Computed values

With PET-OMat-S (machine-learned potential), we obtain for Sc2CuC2 (C2/m, monoclinic) (remark: doubtful: it relaxed to a cell whose proportions differ from the given one's by over 8%; without LO-TO splitting) an ω_max(Γ) of 616 cm⁻¹.
With PET-OMat-S (machine-learned potential), we obtain for MoPtAu (Cmmm) (remark: without LO-TO splitting) an ω_max(Γ) of 204 cm⁻¹.
With PBEsol, we obtain for MgCu3 (Pmmn, orthorhombic) (remark: without LO-TO splitting) an ω_max(Γ) of 306 cm⁻¹.
With r2SCAN, we obtain for Mo15Sn2Se19 (R-3c, rhombohedral) (remark: without LO-TO splitting) an ω_max(Γ) of 312 cm⁻¹.
Calculations on LiMgAl4 (F-43m, cubic) with PBEsol (remark: without LO-TO splitting) yield an ω_max(Γ) of 443 cm⁻¹.
With PET-OMat-S (machine-learned potential), we obtain for MgCdSn2O4 (Cmmm, orthorhombic) (remark: without LO-TO splitting) an ω_max(Γ) of 376 cm⁻¹.
Calculations on InLaAu2Zn2 (C2/m, monoclinic) with SevenNet-l3i5 (machine-learned potential) (remark: without LO-TO splitting) yield an ω_max(Γ) of 147 cm⁻¹.
Calculations on Sr2Ir4CuSb3 (P-4m2, tetragonal) with SevenNet-l3i5 (machine-learned potential) (remark: without LO-TO splitting) yield an ω_max(Γ) of 210 cm⁻¹.
Calculations on NbCo3B2 (P6/mmm, hexagonal) with HSE06 (remark: without LO-TO splitting) yield an ω_max(Γ) of 738 cm⁻¹.
With PET-OMat-S (machine-learned potential), we obtain for CoNiAl2 (I4/mmm, tetragonal) (remark: without LO-TO splitting) an ω_max(Γ) of 361 cm⁻¹.
Calculations on Ag3CuAl4Te8 (P-4, tetragonal) with PET-OMat-S+D3(BJ) (machine-learned potential) (remark: without LO-TO splitting) yield an ω_max(Γ) of 336 cm⁻¹.
Calculations on Ni2PSb2Cl (P21, monoclinic) with PET-OMat-S (machine-learned potential) (remark: without LO-TO splitting) yield an ω_max(Γ) of 318 cm⁻¹.
With PET-MAD-S 1.6 (machine-learned potential), we obtain for calcium thioaluminate (I4/m, tetragonal) (remark: without LO-TO splitting) an ω_max(Γ) of 522 cm⁻¹.
With SG4, we obtain for aluminium phosphide (P63/mmc, hexagonal) (remark: without LO-TO splitting) an ω_max(Γ) of 460 cm⁻¹.
With MACE-MPA-0 (machine-learned potential), we obtain for GaIn4AsSb4 (Cm) (remark: without LO-TO splitting) an ω_max(Γ) of 200 cm⁻¹.
With HSE06, we obtain for Ru2Sn3Pb (Fmm2, orthorhombic) (remark: without LO-TO splitting) an ω_max(Γ) of 225 cm⁻¹.
Calculations on TlAuSe (P4/nmm) with rev-vdW-DF2 (remark: without LO-TO splitting) yield an ω_max(Γ) of 134 cm⁻¹.
Calculations on ZrSiGe2 (Pmm2, orthorhombic) with HSE06 (remark: without LO-TO splitting) yield an ω_max(Γ) of 357 cm⁻¹.
With HSE06+D3(BJ), we obtain for C6H2B2Cl2O4 (P-1, triclinic) (P = 2 GPa) (remark: without LO-TO splitting) an ω_max(Γ) of 3305 cm⁻¹.
Calculations on FeIr6Cu (P4/mmm) with PET-OMat-S (machine-learned potential) (remark: without LO-TO splitting) yield an ω_max(Γ) of 233 cm⁻¹.
Calculations on Sc3Ag3ReSe8 (R-3m, rhombohedral) with PET-OMat-S (machine-learned potential) (remark: without LO-TO splitting) yield an ω_max(Γ) of 263 cm⁻¹.
With PBEsol, we obtain for MoRuCoAl (Pmmm, orthorhombic) (remark: without LO-TO splitting) an ω_max(Γ) of 374 cm⁻¹.
With MACE-MPA-0 (machine-learned potential), we obtain for Ti2Si5C5Sn2 (R3m, rhombohedral) (remark: without LO-TO splitting) an ω_max(Γ) of 741 cm⁻¹.
Calculations on MgHf3C (Pm-3m, cubic) with PBEsol (remark: without LO-TO splitting) yield an ω_max(Γ) of 611 cm⁻¹.